Simulation summary

When Rh5Mg2ScP2 (P4/mbm, No. 127) is calculated with r²SCAN, the electrons per atom (filled shells, Sc 3d) is 1.8, the band centre from the Fermi level (filled shells, Sc 3d) is -2.57 eV, the electrons per atom (filled shells, Rh 4d) is 8.4, the band centre from the Fermi level (filled shells, Rh 4d) is -3.14 eV, the electrons per atom (filled shells, P 3p) is 3.5 and the band centre from the Fermi level (filled shells, P 3p) is -6.04 eV.
When Sc3ZrAs4 (Cmmm) is calculated with r²SCAN, the formation energy is -1.54 eV/atom.
We ran r²SCAN on GaCo5Mn6 (Cmmm, No. 65) and found that its elastic constant (C11) is 293 GPa, its elastic constant (C12) is 42.7 GPa, its elastic constant (C13) is 106 GPa, its elastic constant (C22) is 307 GPa, its elastic constant (C23) is 114 GPa and its elastic constant (C33) is 240 GPa.
When PdLi4P2S8 (P-1, No. 2) is calculated with r²SCAN, the volume is 20.8 Å³/atom.
We ran r2SCAN+U on WHfScO6 (P4_2nm, No. 102) and found that its mean Bader basin volume (Sc) is 8.4 Å³, its mean Bader basin volume (Hf) is 10.0 Å³, its mean Bader basin volume (W) is 9.8 Å³ and its mean Bader basin volume (O) is 13.3 Å³.
When CsCoHfS3 (P21/m) is calculated with r²SCAN, the net magnetic moment is 0.00 μB/atom.
We ran r²SCAN on PdNiMg2Ge2 (Ibam, No. 72) and found that its resistivity times mean free path along worst axis is 14.2 ×10⁻¹⁶ Ω m².
When PdMoZr2 (P4/mmm, No. 123) is calculated with r²SCAN, the wavelength (dip in reflectance) is 620 nm and the reflectance (dip in reflectance) is 56 %.